r2SCAN+rVV10 run on tungsten oxytribromide [C2/m] finished: volume = 24.8 Å³/atom
PBEsol run on BaLi2Te2 [I4/mmm] finished: hole mass (harmonic mean over directions) = 0.445 m_e, shear modulus (Hill average) = 18.45 GPa, Young's modulus (Hill average) = 46.54 GPa, elastic constant C11 = 68.22 GPa, elastic constant C12 = 10.59 GPa
HSE06 run on Mg2Cd5STe6 [R3m], +1.2% biaxial strain in the (0001) plane (remark: without LO-TO splitting) finished: highest zone-center phonon = 359 cm-1
PET-OMAD-S (machine-learned potential) run on Na3TeF [Pm-3m], +3.6% uniaxial strain along [111] finished: energy relative to the unstrained cell = 3.706 meV/atom, uniaxial stress, positive in tension = 1.581 GPa